Relaxed structures from a DFT study of the reaction CH3OH* → CH3O* + H* on Ir(111) precovered with 7.8 CO per nm²

They can include metastable forms and reference structures, such as a clean host or a free molecule. Learned potentials proposed many of the starting structures, and made any amorphous part.

A slab (C8Ir96O8), relaxed in rev-vdW-DF2 with the first 64 atoms held:
112
Lattice="10.9144 0 0 -5.4572 9.4522 0 0 0 27.5" pbc="T T F"
Ir 1.364 0.788 6
Ir 4.093 0.788 6
Ir 6.822 0.788 6
Ir 9.55 0.788 6
Ir 0 3.151 6
Ir 2.729 3.151 6
Ir 5.457 3.151 6
Ir 8.186 3.151 6
Ir -1.364 5.514 6
Ir 1.364 5.514 6
Ir 4.093 5.514 6
Ir 6.822 5.514 6
Ir -2.729 7.877 6
Ir 0 7.877 6
Ir 2.729 7.877 6
Ir 5.457 7.877 6
Ir 0 0 8.228
Ir 2.729 0 8.228
Ir 5.457 0 8.228
Ir 8.186 0 8.228
Ir -1.364 2.363 8.228
Ir 1.364 2.363 8.228
Ir 4.093 2.363 8.228
Ir 6.822 2.363 8.228
Ir -2.729 4.726 8.228
Ir 0 4.726 8.228
Ir 2.729 4.726 8.228
Ir 5.457 4.726 8.228
Ir -4.093 7.089 8.228
Ir -1.364 7.089 8.228
Ir 1.364 7.089 8.228
Ir 4.093 7.089 8.228
Ir 0 1.575 10.456
Ir 2.729 1.575 10.456
Ir 5.457 1.575 10.456
Ir 8.186 1.575 10.456
Ir -1.364 3.938 10.456
Ir 1.364 3.938 10.456
Ir 4.093 3.938 10.456
Ir 6.822 3.938 10.456
Ir -2.729 6.301 10.456
Ir 0 6.301 10.456
Ir 2.729 6.301 10.456
Ir 5.457 6.301 10.456
Ir -4.093 8.665 10.456
Ir -1.364 8.665 10.456
Ir 1.364 8.665 10.456
Ir 4.093 8.665 10.456
Ir 1.364 0.788 12.684
Ir 4.093 0.788 12.684
Ir 6.822 0.788 12.684
Ir 9.55 0.788 12.684
Ir 0 3.151 12.684
Ir 2.729 3.151 12.684
Ir 5.457 3.151 12.684
Ir 8.186 3.151 12.684
Ir -1.364 5.514 12.684
Ir 1.364 5.514 12.684
Ir 4.093 5.514 12.684
Ir 6.822 5.514 12.684
Ir -2.729 7.877 12.684
Ir 0 7.877 12.684
Ir 2.729 7.877 12.684
Ir 5.457 7.877 12.684
Ir 5.483 0 14.881
Ir 10.891 0.002 14.914
Ir 1.351 2.364 14.886
Ir 4.101 2.371 14.886
Ir 6.838 2.36 14.886
Ir 0.007 4.713 14.89
Ir 2.748 4.728 14.913
Ir 5.448 4.728 14.913
Ir 8.187 4.708 14.885
Ir -1.352 7.078 14.868
Ir 1.39 7.095 14.907
Ir 6.796 7.081 14.89
Ir -2.742 9.45 14.877
Ir -1.359 2.355 14.958
Ir 4.09 7.078 14.961
Ir 2.735 9.445 14.957
Ir 2.757 1.542 17.035
Ir 5.445 1.561 17.03
Ir 1.375 3.926 17.036
Ir 6.836 3.933 17.04
Ir -2.697 6.326 17.032
Ir -0.021 6.312 17.026
Ir -4.039 8.657 17.043
Ir -1.387 8.659 17.036
Ir 4.12 8.658 17.241
Ir 0.074 1.58 17.292
Ir 8.158 1.607 17.275
Ir 4.106 3.873 17.281
Ir -1.349 3.997 17.304
Ir 2.7 6.262 17.278
Ir 5.527 6.283 17.288
Ir 1.297 8.665 17.294
C 0.387 1.663 19.113
C 7.974 1.79 19.107
C 4.168 3.524 19.099
C -1.286 4.338 19.12
C 2.494 6.055 19.104
C 5.849 6.174 19.107
C 4.138 8.645 19.092
C 0.934 8.652 19.108
O 0.59 1.738 20.249
O 4.215 3.285 20.228
O 2.364 5.91 20.244
O 6.057 6.09 20.241
O 0.69 8.649 20.238
O 4.132 8.632 20.248
O 7.858 1.917 20.25
O -1.237 4.562 20.253
